Simulation summary

r²SCAN run on NaLaTi2O6 (space group P4/mmm), +2% biaxial strain in the (100) plane finished: energy relative to the unstrained cell = 10.65 meV/atom, mean in-plane stress, positive in tension = 7.294 GPa
SevenNet-l3i5+D3(BJ) (machine-learned potential) run on CaSiF6 (space group No. 148), uniaxially strained by +1% along [0001] finished: energy relative to the unstrained cell = 0.166 meV/atom, uniaxial stress, positive in tension = 0.399 GPa
r²SCAN run on LaLi3Al2 (space group P6/mmm), +0.5% uniaxial strain along [11-20] finished: energy relative to the unstrained cell = -1.695 meV/atom
PET-OMat-S (machine-learned potential) run on MnCo2Al (space group Fm-3m), +0.75% biaxial strain in the (001) plane finished: energy relative to the unstrained cell = 1.188 meV/atom, mean in-plane stress, positive in tension = 2.197 GPa
r²SCAN run on CdMgSSe (space group No. 160), uniaxially strained by -1.5% along [0001] finished: energy relative to the unstrained cell = 1.214 meV/atom, uniaxial stress, positive in tension = -0.999 GPa
PET-MAD-S 1.6 (machine-learned potential) run on Ge6SSe3Te2 (space group No. 156), (0001) plane strained biaxially by +3% finished: energy relative to the unstrained cell = 9.832 meV/atom, mean in-plane stress, positive in tension = 2.203 GPa
PET-MAD-S 1.6 (machine-learned potential) run on La4Ir3Zn intermetallic (space group No. 25), uniaxially strained by +1.5% along [100] finished: energy relative to the unstrained cell = 0.908 meV/atom, uniaxial stress, positive in tension = 0.783 GPa
r²SCAN run on SrO2 (space group I4/mmm), +2% uniaxial strain along [100], other dimensions held finished: energy relative to the unstrained cell = 3.026 meV/atom, uniaxial stress, positive in tension = 3.405 GPa
AM05 run on Li4OBr2 (space group No. 139), (110) plane strained biaxially by -1% finished: energy relative to the unstrained cell = 0.721 meV/atom, mean in-plane stress, positive in tension = -0.834 GPa
MEAM (force field) run on hcp Al (space group No. 194), +1.8% shear deformation between [0001] and [11-20] finished: energy relative to the unstrained cell = 0.452 meV/atom, shear stress = 0.482 GPa
PET-OMat-S (machine-learned potential) run on sodium gallium telluride (NaGaTe2) (space group No. 115), (001) plane strained biaxially by -1% finished: energy relative to the unstrained cell = 0.997 meV/atom, mean in-plane stress, positive in tension = -0.457 GPa
SevenNet-l3i5 (machine-learned potential) run on Fe2Pd2Ni5 (space group C2/m), +3% biaxial strain in the (010) plane, other dimensions held finished: energy relative to the unstrained cell = 25.58 meV/atom, mean in-plane stress, positive in tension = 10.53 GPa
SevenNet-l3i5 (machine-learned potential) run on AgCuAl2S4 (space group I-42m), +1% biaxial strain in the (001) plane finished: energy relative to the unstrained cell = 0.980 meV/atom, mean in-plane stress, positive in tension = 0.777 GPa
r2SCAN+D3(BJ)-ATM run on In8As7Sb (space group No. 115), (001) plane strained biaxially by +2.4% finished: energy relative to the unstrained cell = 6.968 meV/atom, mean in-plane stress, positive in tension = 1.611 GPa
PET-MAD-S 1.6 (machine-learned potential) run on Pb4STe3 (space group No. 166), under biaxial strain of +3% in the (0001) plane, other dimensions fixed finished: energy relative to the unstrained cell = 16.34 meV/atom, mean in-plane stress, positive in tension = 2.493 GPa
GGA-PBEsol run on mercury zinc telluride (Hg2Zn3Te5) (space group No. 119), under biaxial strain of +3% in the (001) plane, other dimensions fixed finished: energy relative to the unstrained cell = 15.20 meV/atom, mean in-plane stress, positive in tension = 2.644 GPa
GGA-PBEsol run on hafnium tantalum vanadium carbide (HfTaV2C4) (space group No. 12), +4.5% strain along [100], no Poisson relaxation finished: energy relative to the unstrained cell = 33.52 meV/atom, uniaxial stress, positive in tension = 23.00 GPa
GFN1-xTB (tight binding) run on Ga3Al5P4As4 (space group No. 1), uniaxially strained by -4.5% along [100] finished: energy relative to the unstrained cell = 9.719 meV/atom, uniaxial stress, positive in tension = -3.035 GPa
SevenNet-l3i5 (machine-learned potential) run on perovskite NiKF3 (space group No. 221), under biaxial strain of +1.5% in the (001) plane, other dimensions fixed finished: energy relative to the unstrained cell = 3.403 meV/atom, mean in-plane stress, positive in tension = 2.589 GPa
GGA-PBEsol run on InGaP2 (space group P3m1), -4.5% biaxial strain in the (0001) plane finished: energy relative to the unstrained cell = 50.09 meV/atom, mean in-plane stress, positive in tension = -8.285 GPa
PET-MAD-S 1.6 (machine-learned potential) run on CV2 (space group P-3m1), +1.2% uniaxial strain along [0001] finished: energy relative to the unstrained cell = 2.181 meV/atom, uniaxial stress, positive in tension = 5.161 GPa
GGA-PBEsol run on zinc indium aluminum oxide (Zn4InAlO7) (space group No. 194), uniaxially strained by -1.6% along [1-100] finished: energy relative to the unstrained cell = 1.543 meV/atom, uniaxial stress, positive in tension = -2.228 GPa
PET-OMat-S (machine-learned potential) run on FeNi5 (space group Cmmm), +4.5% uniaxial strain along [001] finished: energy relative to the unstrained cell = 11.36 meV/atom, uniaxial stress, positive in tension = 7.702 GPa
PET-OMat-S (machine-learned potential) run on Al2CoSO8 (space group No. 65), (001) plane strained biaxially by -0.8% finished: energy relative to the unstrained cell = 1.391 meV/atom, mean in-plane stress, positive in tension = -3.187 GPa